{"formula": "Li4SnPbI8", "sg": "P-1", "xc": "N12", "remark": "doubtful: it includes the strain energy of another functional's geometry", "energy of mixing ΔE_mix (reference states: Li2SnI4 and Li2PbI4, both in space group C2/m) [meV per atom]": 0.183}